Calculated properties

## potassium lithium hafnium selenide K2Li2HfSe4 (C2/m, #12)
DFT-PBEsol results
remark: doubtful
hole mass (harmonic mean over directions): 0.501 m_e

## Sr2CuAsO (P21/m, #11)
DFT-r2SCAN results
hole mass (harmonic mean over directions): 0.320 m_e
shear modulus (Hill average): 39.55 GPa
Young's modulus (Hill average): 98.20 GPa
Poisson's ratio (Hill average): 0.242
longitudinal speed of sound in a polycrystal: 4.741 km/s
transverse speed of sound in a polycrystal: 2.767 km/s

## hafnium titanium tin sulfide HfTiSnS6 (Cm, #8)
rVV10 results
hole mass (harmonic mean over directions): 0.722 m_e

## AlSiO3 (P-31m)
DFT-r2SCAN results
hole mass (harmonic mean over directions): 0.860 m_e
shear modulus (Hill average): 97.96 GPa
Young's modulus (Hill average): 246.4 GPa
elastic constant C11: 390.8 GPa
elastic constant C12: 99.85 GPa
elastic constant C13: 78.06 GPa